DFT results

We ran GGA-PBEsol on Li2NiTiS4 (P2/m) and found that its shortest center-to-vertex distance in the Li coordination polyhedron is 2.485 Å and its longest Li bond length in the first coordination shell is 2.971 Å. When LiCoF4 (P21/c) is calculated with GGA-PBE (remark: not the ground state), the shortest center-to-vertex distance in the Li coordination polyhedron is 2.011 Å and the longest Li bond length in the first coordination shell is 2.100 Å. We ran PBE+D3(BJ) on Li2P3 (C2/m) and found that its shortest center-to-vertex distance in the Li coordination polyhedron is 2.334 Å and its longest Li bond length in the first coordination shell is 2.550 Å. We ran GGA-PBEsol on NiCo₂Li₃O₆ (C2/m) and found that its shortest center-to-vertex distance in the Li coordination polyhedron is 2.004 Å and its longest Li bond length in the first coordination shell is 2.210 Å. When lithium metaniobate (LiNbO₃) (P2₁/c) is calculated with GGA-PBEsol, the shortest center-to-vertex distance in the Li coordination polyhedron is 1.905 Å and the longest Li bond length in the first coordination shell is 2.249 Å.